Simulation summary

Task: estimate the PET-OMat-S (machine-learned potential) result for Cd₂RuSc₂ (No. 139).
Answer: elastic constant C44 45.16 GPa, isotropic Poisson ratio (VRH) 0.273, isotropic aggregate V_P 4.200 km s⁻¹, polycrystalline transverse sound velocity 2.347 km s⁻¹ and Debye temperature from elastic constants 285.8 K

Task: estimate the PET-OMat-S (machine-learned potential) result for SnTiS₄ (No. 82).
Answer: elastic constant C44 9.74 GPa, isotropic Poisson ratio (VRH) 0.238, isotropic aggregate V_P 2.595 km s⁻¹, polycrystalline transverse sound velocity 1.522 km s⁻¹ and Debye temperature from elastic constants 163.9 K

Task: estimate the MACE-MPA-0 (machine-learned potential) result for GeSn₄S₅ (No. 166).
Answer: elastic constant C44 36.48 GPa, isotropic Poisson ratio (VRH) 0.334, isotropic aggregate V_P 4.317 km s⁻¹, polycrystalline transverse sound velocity 2.156 km s⁻¹ and Debye temperature from elastic constants 249.4 K

Task: estimate the hybrid DFT (HSE06) result for MnTi₃Mo₂ (No. 166).
Answer: elastic constant C44 85.64 GPa, isotropic Poisson ratio (VRH) 0.284, isotropic aggregate V_P 6.422 km s⁻¹, polycrystalline transverse sound velocity 3.528 km s⁻¹ and Debye temperature from elastic constants 473.7 K

Q: What does PET-OMat-S (machine-learned potential) give for Al₄Ga₃InEu₂Ba₂ (No. 107)?
A: The elastic constant C44 is 16.54 GPa, the isotropic Poisson ratio (VRH) is 0.233, the isotropic aggregate V_P is 3.397 km s⁻¹, the polycrystalline transverse sound velocity is 2.005 km s⁻¹ and the Debye temperature from elastic constants is 219.1 K.

Task: estimate the PET-OMat-S (machine-learned potential) result for Y3PdMg2 (P4/mmm).
Answer: elastic constant C44 26.99 GPa, isotropic Poisson ratio (VRH) 0.317, isotropic aggregate V_P 4.099 km s⁻¹, polycrystalline transverse sound velocity 2.122 km s⁻¹ and Debye temperature from elastic constants 240.9 K

Task: estimate the PET-OMat-S (machine-learned potential) result for Sn₃Mn₄Mg₄Ge (No. 107).
Answer: elastic constant C44 18.12 GPa, max. Γ phonon freq. (computed cell) 258.6 cm-1, isotropic Poisson ratio (VRH) 0.262, isotropic aggregate V_P 3.878 km s⁻¹, polycrystalline transverse sound velocity 2.201 km s⁻¹ and Debye temperature from elastic constants 272.8 K

Task: estimate the PET-OMat-S (machine-learned potential) result for HgLiSeI (No. 160).
Answer: elastic constant C44 5.83 GPa, isotropic Poisson ratio (VRH) 0.340, isotropic aggregate V_P 2.595 km s⁻¹, polycrystalline transverse sound velocity 1.276 km s⁻¹ and Debye temperature from elastic constants 134.5 K